Calculated properties

Crystal; Space group; System; Functional; Remark; Result
cuprostibite (Cu2Sb); -; Pb_Sb, 12.5% Pb; GGA-PBEsol; -; near-Fermi-level density of states (DOS, window half-width ≈ 0.4 eV) 0.295 states/eV per atom
tetragonal thallium indium telluride (TlInTe5); #82; -; HSE; -; theoretical bandgap energy 0.83 eV
monoclinic tungsten carbide (W6C5); #12; -; DFT-LDA; doubtful: it includes the strain energy of another functional's geometry; ΔHf 0.07 eV atom⁻¹
Ru2Al3; I4/mmm; (001) surface, 21.4 Å film; DFT-LDA; -; surface energy per unit area 1.45 J m-2
wurtzite SiGe(11-20); -; 3.9 Å film, hydrogen-capped; GGA-PBEsol; -; CBM depth below vacuum 2.61 eV
Mo; -; -; WC; -; near-Fermi-level density of states (DOS, window half-width ≈ 0.4 eV) 0.675 states/eV per atom
TaWMo2P4; Cm; -; GGA-PBE; -; "a-axis lattice constant 8.600 angstrom; cell length b 3.256 angstrom; unit-cell parameter c 8.597 angstrom"
monoclinic Mo4SSe7; #6; Sb_Se (site 5 of 7), 1 in 14; DFT-LDA; doubtful: the moment doesn't fit the electron count, so bands are partly filled on this k-mesh; "total magnetic moment per cell 0.541 μB; largest atomic spin magnetic moment 0.091 μB"
trigonal hafnium telluride (HfTe2); #164; Va_Hf^{0}, 27-atom cell; PBE+D3(BJ); -; "mean radial shift ⟨Δr⟩ of the defect's first neighbours (negative if inward) -0.013 angstrom; maximum atomic displacement in the host lattice 0.030 angstrom"
chalcopyrite BeSnAs2; I-42d; -; r²SCAN; -; "a-axis lattice constant 5.612 angstrom; unit-cell parameter c 11.29 angstrom; crystal density 5.182 g/cm^3; mean NN distance 2.363 angstrom; minimum distance between any two atoms 2.278 angstrom"
monoclinic Si4GeC3; #8; -; GGA-PBEsol; -; ΔHf 0.18 eV atom⁻¹
trigonal HfSSe; #156; -; r²SCAN; -; "theoretical largest spacing between adjacent energy levels near the Fermi level 1.039 eV; theoretical energy gap between occupied and unoccupied states 1.039 eV"
monoclinic Mo4S6SeTe; #6; Br_S (site 5 of 6), 1 in 12; DFT-LDA; doubtful; "total magnetic moment per cell 0.000 μB; largest atomic spin magnetic moment 0.000 μB"
α-Si3N4; #159; Ge_Si (site 2 of 2), 1 in 12; GGA-PBEsol; -; "a-axis lattice constant 7.842 angstrom; unit-cell parameter c 5.675 angstrom; ⟨dNN⟩ (dopant site, 4-fold coordination) 1.834 angstrom; ΔV/V (per-atom volumes) 1.536 %"
Mg3SeTe2; C2/m; -; GGA-PBEsol; -; "theoretical largest spacing between adjacent energy levels near the Fermi level 0.445 eV; theoretical energy gap between occupied and unoccupied states 0.445 eV"
RuCuAl4; I422; (100) surface, 5.9 Å film; rev-vdW-DF2; -; vacuum work function 4.32 eV
AlF3; Cmcm; Si substituting for Al (site 1 of 2), 1 in 6; DFT-LDA; -; "total magnetic moment per cell 0.963 μB; largest atomic spin magnetic moment 0.745 μB"
trigonal Rh2Co7Ag3 intermetallic; #156; -; GGA-PBEsol; -; "near-Fermi-level density of states (DOS, window half-width ≈ 0.4 eV) 1.009 states/eV per atom; spin polarization near the Fermi level -43.64 %; largest atomic spin magnetic moment 1.784 μB"
monoclinic AlInB4N6; #8; -; GGA-PBE; doubtful: it includes the strain energy of another functional's geometry; ΔHf -0.58 eV atom⁻¹
cubic barium strontium sulfide (Ba3SrS4); #221; Mg_Sr, 1 in 4; GGA-PBE; -; "a-axis lattice constant 6.375 angstrom; ⟨dNN⟩ (dopant site, 6-fold coordination) 3.126 angstrom; ΔV/V (per-atom volumes) 0.460 %"
orthorhombic silver chromium titanium sulfide (AgCrTiS4); #74; -; MACE-MPA-0 (machine-learned potential); -; "polycrystalline shear modulus in the Voigt-Reuss-Hill approximation 25.94 GPa; aggregate Young's modulus Y (VRH) 70.57 GPa; max. Γ phonon freq. (computed cell) 343.2 1/cm; Poisson's ratio (Hill) 0.360; longitudinal wave speed cL in a polycrystal 5.408 km s⁻¹; vt (polycrystal) 2.528 km s⁻¹"
orthorhombic Rb2Cs2Cl3Br; #25; Te_Cl (next to 4 Br, 2 Cl, 4 Cs and 4 Rb), under +0.8% of biaxial strain in the (100) plane ({110} on the underlying tetragonal axes), 16.7% Te; GGA-PBE; doubtful; largest atomic spin magnetic moment 0.658 μB
rock-salt TiN; Fm-3m; C substituting for N, 1 in 16; DFT-LDA; doubtful: it includes the strain energy of another functional's geometry; substitution energy E_sub 2.37 eV
ZrTi4N5; I4/m; (001) surface, 6.5 Å film; GGA-PBEsol; -; near-Fermi-level density of states (DOS, window half-width ≈ 0.2 eV) 0.441 states/eV per atom